LDA predicts that Co1 Ru1 V6 (space group #200) has an average DOS within approximately ±0.4 eV of the Fermi level of 0.935 states/eV per atom.
N12 gives a (100)-oriented Ge1 Sc1 Se1 surface (space group #129) (9.2 Å film) (remark: doubtful: it includes the strain energy of another functional's geometry) a γ_surf of 1.09 J m⁻².
r²SCAN predicts that a neutral indium-on-silver antisite (InAg) (site 2 of 2) in Ag2 In1 Sr5 (space group #69) (32-atom cell) (remark: doubtful: a label or description may not fit the structure that was computed) has an average nearest-neighbor outward relaxation at the defect site of 0.029 angstrom and a largest displacement of a host atom of 0.060 angstrom.
GGA-PBEsol predicts that ordered Mg₂.₅Zn₀.₅Ag (space group #55) has an average DOS within approximately ±0.4 eV of the Fermi level of 0.296 states/eV per atom.
GGA-PBEsol predicts that MgCd2Zn3O6 (space group P31m) has an electron effective mass of 0.13 m_0.
r²SCAN predicts that the (10-11) surface of Mn3Ga4 (space group R-3m) (7.1 Å film) has an electron work function of 4.16 eV.
GGA-PBEsol gives Ag1 Au1 Pd10 (space group #123) a cell volume per atom of 14.9 Å³/atom.
r²SCAN predicts that Zr2Nb2Pd (space group I4/mmm) has an average DOS within approximately ±0.4 eV of the Fermi level of 0.868 states/eV per atom.